Calculated properties

## Ti-Mo compound TiMo5 (P-3m1, trigonal)
r2SCAN results
density of states within about 0.2 eV of the Fermi level: 0.504 states/eV per atom